## pristine α-Al<sub>2</sub>O<sub>3</sub>(0001), surface Al atom (bonded to 3 O and H; 0.3 Å above the adsorbate-free surface's top heavy atom) beside intact adsorbed BH3, adsorption density 0.73 nm⁻²
HSE06 ΔSCF on r2SCAN+rVV10 geometries results
remark: its lab check passed, but had no case like this
core-level Al 2p3/2 binding-energy shift (relative to the substrate's own line): 0.33 eV